Computed values

MnRh₃Sb₄ (space group #53)
functional: r2SCAN+rVV10
enthalpy of formation: -0.45 eV per atom